Calculated properties

When the reaction Si-Si + CH3OH → Si-OCH3 + H-Si of one molecule with one Si-Si bond in hydrogenated amorphous silicon carbide (SiC:H) with 42% H (modelled as Si40C44H60) (at one 2.4 Å bond picked for a low transition state and for a low product, with the attacked Si bonded to 3 C and 1 Si, and the leaving Si to 3 C and 1 Si at angles of 96°, 101° and 118° to the bond) is calculated with rev-vdW-DF2 on r2SCAN+rVV10 geometries (remark: the same calculation in r2SCAN+rVV10 missed its lab check on reaction energies; the glass is a bond-switching model), the ΔE_rxn (vs. free molecule + empty glass, negative = favourable) is -0.12 eV.